First-principles data

Q: What does optB88-vdW//rev-vdW-DF2 give for the reaction AlH3(N(CH3)3)* → AlH3* + N(CH3)3* on Mo(110) precovered with 3.6 N(CH3)2 per nm² (surface cell area 1.12 nm²) (remark: the same calculation in rev-vdW-DF2 missed its lab check on clean surfaces' barriers; the layer rearranges into a higher form than its reference, and a lower one may exist; no saddle, and the path may rise further)?
A: The apparent barrier along the proposed path, referenced to the gas-phase reactant is -0.46 eV.